1. Au₁₀InBi intermetallic (#5): PET-OMat-S (machine-learned potential) minimum optical phonon frequency ω_min at the Γ point (imaginary modes negative) 25.69 cm⁻¹
2. zinc-blende ZnSe (F-43m), +1.5% biaxial strain in the (001) plane: Stillinger-Weber (force field) minimum optical phonon frequency ω_min at the Γ point (imaginary modes negative) 331.8 cm⁻¹
3. cubic barium zirconate (#221), +2.4% uniaxial deformation along [111], cell otherwise fixed: rigid-ion Morse (force field) minimum optical phonon frequency ω_min at the Γ point (imaginary modes negative) 120.7 cm⁻¹
4. ScInNP (#156), under biaxial strain of +1.5% in the (0001) plane: GGA-PBE minimum optical phonon frequency ω_min at the Γ point (imaginary modes negative) 95.33 cm⁻¹
5. ZnPb3O4 (P4mm): PBE+D3(BJ) minimum optical phonon frequency ω_min at the Γ point (imaginary modes negative) 28.65 cm⁻¹, average electronic part of the relative permittivity 6.335, polarization-averaged long-wavelength refractive index 2.517
6. HgZn2S2Se (P3m1): GGA-PBEsol minimum optical phonon frequency ω_min at the Γ point (imaginary modes negative) 32.59 cm⁻¹
7. fluorite-type cobalt disilicide, uniaxial strain ∥ [111]: -2%: GFN1-xTB (tight binding) minimum optical phonon frequency ω_min at the Γ point (imaginary modes negative) 312.8 cm⁻¹
8. ordered Mg₀.₅Hg₀.₅F₂ (#65), +1.6% biaxial (100) strain at constant perpendicular cell length: GGA-PBE minimum optical phonon frequency ω_min at the Γ point (imaginary modes negative) 51.32 cm⁻¹, average electronic part of the relative permittivity 2.658
9. PtO (P42/mmc), on the lattice of PdO: r²SCAN minimum optical phonon frequency ω_min at the Γ point (imaginary modes negative) 138.4 cm⁻¹
10. Ba₂AgSb (barium silver antimonide) (#225), shear strain of +2.25% between the [110] and [001] directions: PET-OMat-S (machine-learned potential) minimum optical phonon frequency ω_min at the Γ point (imaginary modes negative) 51.40 cm⁻¹
11. GeSi2 (Imm2): PET-OMAD-S (machine-learned potential) minimum optical phonon frequency ω_min at the Γ point (imaginary modes negative) 96.64 cm⁻¹
12. Cr3MnSe4 (P2/m): PET-OMat-S (machine-learned potential) (remark: not the ground state) minimum optical phonon frequency ω_min at the Γ point (imaginary modes negative) 75.58 cm⁻¹
13. α-lithium aluminum oxide, uniaxial strain ∥ [0001]: -1.5%: GGA-PBE minimum optical phonon frequency ω_min at the Γ point (imaginary modes negative) 253.4 cm⁻¹, average electronic part of the relative permittivity 3.103
14. Sc₂InAlN₄ (scandium indium aluminum nitride) (#12), +2.4% uniaxial deformation along [100], cell otherwise fixed: GGA-PBE minimum optical phonon frequency ω_min at the Γ point (imaginary modes negative) 128.6 cm⁻¹
15. LaBiFe₂O₆ (lanthanum bismuth iron oxide) (#146): CHGNet 0.3.0 (machine-learned potential) minimum optical phonon frequency ω_min at the Γ point (imaginary modes negative) 73.86 cm⁻¹
16. zinc telluride (ZnTe) (#180): GGA-PBEsol minimum optical phonon frequency ω_min at the Γ point (imaginary modes negative) 45.48 cm⁻¹
17. InSbSTe₂, 2D form, keeping the BiSbSTe₂ lattice: GGA-PBE minimum optical phonon frequency ω_min at the Γ point (imaginary modes negative) -35.06 cm⁻¹
18. manganese chloride (MnCl₂) (#166), keeping the NiCl₂ lattice: rev-vdW-DF2 minimum optical phonon frequency ω_min at the Γ point (imaginary modes negative) 151.6 cm⁻¹
19. Cd2HgZnSe4 (Cm): PET-OMat-S (machine-learned potential) minimum optical phonon frequency ω_min at the Γ point (imaginary modes negative) -66.15 cm⁻¹
20. ordered In₀.₅Al₁.₅O₃ (#146): GGA-PBEsol minimum optical phonon frequency ω_min at the Γ point (imaginary modes negative) 175.8 cm⁻¹
21. Ga₆AlN₇ (gallium aluminum nitride) (#12): GGA-PBE minimum optical phonon frequency ω_min at the Γ point (imaginary modes negative) 136.8 cm⁻¹
22. GaAl₂Sb₃ (gallium aluminum antimonide) (#44): LDA minimum optical phonon frequency ω_min at the Γ point (imaginary modes negative) 59.48 cm⁻¹
23. NbZrSiN (#160): LDA minimum optical phonon frequency ω_min at the Γ point (imaginary modes negative) 150.2 cm⁻¹
24. Li₂MnCoP₂ (lithium manganese cobalt phosphide) (#115), +1% biaxial (001) strain at constant perpendicular cell length: MACE-MPA-0 (machine-learned potential) minimum optical phonon frequency ω_min at the Γ point (imaginary modes negative) 173.9 cm⁻¹